Calculated properties

According to r2SCAN+rVV10//rev-vdW-DF2, an overlayer of N(CH₃)₂ on the Mo/N-terminated (001) surface of β-Mo₂N (supercell area of 1.08 nm²) (remark: not checked against measurements) has a Ē_f per adsorbate (θ = 6.5 nm⁻², zero of energy: CH₄(g), NH₃(g), H₂(g)) of 1.57 eV.